Simulation summary

At the PBEsol level, tilasite (MgCaAsO₄F) (at 4 GPa) shows a computed smallest direct gap of 4.399 eV.
According to SevenNet-0 (machine-learned potential), TaAsO (P21/c) (remark: doubtful: it relaxed to a cell whose proportions differ from the given one's by over 8%; without LO-TO splitting) has a highest zone-center phonon frequency of 512 cm-1.
At the r2SCAN+rVV10 level, NbBaP₂O₈ (C2/m, no. 12) (uniaxial [100] strain of +1.5%) (remark: doubtful: a missing or small moment may come from starting with too little spin, or none) shows a density of states within about 0.4 eV of the Fermi level of 0.441 states/eV per atom.
According to HSE06+D3(BJ), Ga₂In₂SSe₃ (Pm, no. 6) (-2% equibiaxial strain in (001)) has a computed band gap of 1.8 eV.
At the PBEsol level, CoFeEuP₂ (I-4m2, no. 119) shows a net magnetic moment of 1.4 μB/atom.
According to r2SCAN, Pd₂WTi₃ (Cmmm, no. 65) (at 3 GPa) (remark: without LO-TO splitting) has a highest zone-center phonon frequency of 268 cm-1.
At the r2SCAN level, Zn₃PbTeSe₃ (Pm, no. 6) shows a volume of 27 Å³/atom.
According to HSE06, GaCuPdRu (Pmmm, no. 47) (remark: doubtful: it includes the strain energy of another functional's geometry) has a formation energy of -0.3 eV/atom.
According to HSEsol, PdPtCa₂ (Fm-3m, no. 225) has a volume of 21 Å³/atom.
According to PET-OMAD-S (machine-learned potential), AuCsSe₃ (C2/c, no. 15) ([001], [010] shear strain component = +2.4%) has an energy relative to the unstrained cell of 0.252 meV/atom and a shear stress of 0.115 GPa.
At the PBEsol level, Ga₅AsSb₄ (R3m, no. 160) (remark: without LO-TO splitting) shows a highest zone-center phonon frequency of 247 cm-1.
At the HSE12s level, 1T-TiS₂ shows a computed smallest direct gap of 1.316 eV.